Computed values

At the HISS level, Al substituting for Ga in MnGaGe in P4/nmm (1 in 8) shows a density of states within about 0.4 eV of the Fermi energy of 0.254 states/eV per atom, a spin polarization near the Fermi level of 3.08 %, a net spin magnetization integrated over the cell of 32.71 Bohr magnetons and a largest single-site spin moment (m_max) of 4.316 Bohr magnetons.